[DD-PBE0 on HSE06 geometries] hafnon (HfSiO₄), V(O)-V(O) complex, charge state +1, total spin 1/2, approximate point group C2v: spin population summed over all Hf atoms = 0.30 electrons, spin population summed over all O atoms = 0.28 electrons, spin population summed over all Si atoms = 0.42 electrons